Simulation summary

## InGaZnO4 in P2/m, #10, F–N defect pair (F_{i}–N_{O}), chemically ordered alloy
PBE0 results
remark: N_O–F_i(+1) can rearrange into a lower defect; the host may rearrange around N_O–F_i(+1); N_O–F_i(0) can rearrange into a lower defect; the host may rearrange around N_O–F_i(0); N_O–F_i can rearrange into a lower defect
(0/+) defect level above the top of the valence band: 2.23 eV